Simulation summary

formula	case	theory	Eckart tunneling factor at the highest transition state (100 °C)	Eckart tunneling factor at the highest transition state (200 °C)	Eckart tunneling factor at the highest transition state (300 °C)	Eckart tunneling factor at the highest transition state (400 °C)
gas-phase ligand-exchange reaction SnH₂Cl₂ + AlH₃ → SnH₃Cl + AlH₂Cl	-	ωB97M-V//ωB97X-D3(BJ)	1	1	1	1
gas-phase conversion of Ga(CH₃O)₂(CH₃) to Ga(CH₃O)₃ via protonolysis by CH₃OH with release of CH₄	-	ωB97M-V//ωB97X-D3(BJ)	4.9	2.5	1.8	1.5
the gas-phase abstraction Cu(hfac)(cod) + OH → Cu(cyclo[CH2CH2CHCHCH2CHCHCH])(hfac) + H2O	cod: 1,5-cyclooctadiene, hfac: hexafluoroacetylacetonate	ωB97M-V//ωB97X-D3(BJ)	1	1	1	1
the gas-phase addition MoOCl4 + SiH3N(CH3)2 → Mo(N(CH3)2)(SiH3O)Cl4	-	ωB97M-V//ωB97X-D3(BJ)	1	1	1	1
gas-phase conversion of Rh(CH₃O)₂F₄ to Rh(CH₃O)₃F₃ via protonolysis by CH₃OH with release of HF	-	ωB97M-V//ωB97X-D3(BJ)	1	1	1	1
gas-phase reaction Ru(cyclo[CHCHCHCHN])(EtCp) + Si(OH)3(Si(OH)3) → Ru(cyclo[CHCHCHCHN])(Si(OH)3) + Si(OH)3(cyclo[C(CH2CH3)CHCHCHCH])	second reactant: a molecular model of an oxygen vacancy, which is an Si-Si bond; surface modeled: silica	ωB97M-V//ωB97X-D3(BJ)	1	1	1	1
gas-phase conversion of SiH₂I₂ to SiHI₂OCH(CH₃)₂ via protonolysis by CH₃CH(CH₃)OH with release of H₂	-	ωB97M-V//ωB97X-D3(BJ)	4.7	2.4	1.8	1.5
gas-phase reaction Hf(CH3O)(MeCp)2(CH3) + Si(O)(OSiH3)2 → Hf(OSi(OSiH3)2(cyclo[C(CH3)CHCHCHCH]))(CH3O)(MeCp)(CH3)	second reactant: a molecular model of a silanone, which is an Si=O; surface modeled: silica	ωB97M-V//ωB97X-D3(BJ)	1	1	1	1
vapor-phase protolysis Si(CH₃)₃(N(CH₃)₂) + HBr -> SiBr(CH₃)₃ + HN(CH₃)₂	-	ωB97M-V//ωB97X-D3(BJ)	1	1	1	1
gas-phase reaction Pt(C5H4CH3)(CH3)3 + HBr → Pt(CH₃)₃Br + C5H5CH3	MeCpH: 1-methylcyclopentadiene	ωB97M-V//ωB97X-D3(BJ)	1	1	1	1
abstraction GaF₃(g) + SiCl₃(g) → GaF₂(g) + SiCl₃F(g)	-	ωB97M-V//ωB97X-D3(BJ)	1	1	1	1
the gas-phase protolysis SiH2Cl2 + CH3SH → SiH2ClSCH3 + HCl	-	ωB97M-V//ωB97X-D3(BJ)	1.2	1.1	1.1	1